DFT results

| compound | space group | functional | remark | cell volume per atom [Å³ per atom] |
|---|---|---|---|---|
| CsNa2H2F | Immm | PBEsol | - | 18.3 |
| Ti6CoCu5 | Cmm2 | r²SCAN | - | 13.9 |
| GeSi7 | C2/m | PET-OMat-S (machine-learned potential) | doubtful | 22.2 |
| Rb2InBiBr4Cl2 | P1 | PET-MAD-S 1.6 (machine-learned potential) | - | 37.8 |
| Ga5AlN3Sb3 | Cm | MACE-MPA-0 (machine-learned potential) | - | 19.0 |
| Ba2CaTi3F18 | Immm | PET-MAD-S 1.6 (machine-learned potential) | - | 20.6 |
| YNbSi | P4/nmm | PET-OMat-S (machine-learned potential) | - | 20.9 |
| BeHgZnS3 | Imm2 | r²SCAN | - | 19.6 |
| YAl2InN4 | C2/m | SevenNet-0 (machine-learned potential) | - | 11.3 |
| Mg3ZnAg2F10 | Cm | PET-MAD-S 1.6 (machine-learned potential) | - | 12.4 |
| BaSr2CaZr2Ti2O12 | R3m | rigid-ion Morse (force field) | - | 13.2 |
| YScAuAg | P4mm | PBEsol | - | 20.8 |